Simulation summary

SCAN run on MnW [Pm-3m] (remark: doubtful) finished: net moment = 0.57 μB/atom